First-principles data

According to GGA-PBEsol, L12 LaSn3 in Pm-3m (on the lattice of LaPb3) has an average nearest-neighbor distance of 3.451 Å and an average Sn-site bond length (12 nearest neighbors) of 3.451 Å.
At the GGA-PBEsol level, the molybdenum silicide Mo$_3$Si in Pm-3n, no. 223 (using the V$_3$Si cell parameters) shows an average nearest-neighbor distance of 2.394 Å and an average Mo-site bond length (14 nearest neighbors) of 2.703 Å.
At the GGA-PBEsol level, ordered In$_{0.25}$Ga$_{0.75}$P in P-4m2, no. 115 (using the InGa$_3$As$_4$ cell parameters) shows an average nearest-neighbor distance of 2.480 Å and an average P-site bond length (4 nearest neighbors) of 2.499 Å.
According to GGA-PBEsol, tetragonal YC$_2$ (+2.25% [001]/[100] shear strain) has an average nearest-neighbor distance of 1.675 Å, a minimum first-shell coordination distance d$_{min}$ of Y of 2.425 Å and a maximum first-shell bond length around yttrium of 2.657 Å.
At the GGA-PBEsol level, AlNbCO in P3m1, no. 156 (using the AlNbCN cell parameters) shows an average nearest-neighbor distance of 1.955 Å and an average O-site bond length (4 nearest neighbors) of 1.996 Å.
According to GGA-PBEsol, the molybdenum boride MoB in P-6m2, no. 187 (using the MoC cell parameters) has an average nearest-neighbor distance of 2.181 Å and an average B-site bond length (6 nearest neighbors) of 2.181 Å.
At the GGA-PBEsol level, the yttrium sulfide YS in Fm-3m, no. 225 (using the YSe cell parameters) shows an average nearest-neighbor distance of 2.845 Å and an average S-site bond length (6 nearest neighbors) of 2.845 Å.
At the GGA-PBEsol level, BaCl2 in Fm-3m (on the lattice of SrCl2) shows an average nearest-neighbor distance of 2.990 Å and an average Ba-site bond length (8 nearest neighbors) of 2.990 Å.
According to GGA-PBEsol, RuCoNiAl3 in P4mm (on the lattice of RuIrNiAl3) has an average nearest-neighbor distance of 2.536 Å and an average Co-site bond length (14 nearest neighbors) of 2.708 Å.
At the GGA-PBEsol level, cubic Laves phase LaRh$_2$ (using the LaPt$_2$ cell parameters) shows an average nearest-neighbor distance of 2.897 Å and an average Rh-site bond length (6 nearest neighbors) of 2.739 Å.
According to GGA-PBEsol, Ti2CO in R-3m (on the lattice of Ti2CN) has an average nearest-neighbor distance of 2.098 Å and an average O-site bond length (6 nearest neighbors) of 2.180 Å.
According to GGA-PBEsol, intermetallic TaAl$_2$ in Fmmm, no. 69 (using the TaW$_2$ cell parameters) has an average nearest-neighbor distance of 2.739 Å and an average Al-site bond length (8 nearest neighbors) of 2.767 Å.